Simulation summary

ordered Cd2Zr0.5Ti0.5O4 in P2221, No. 17 was studied in DFT-HSE06 (remark: doubtful: it includes the strain energy of another functional's geometry), where its mixing enthalpy with respect to P4322 Cd2TiO4 and P4322 Cd2ZrO4 equals 4.275 meV atom⁻¹.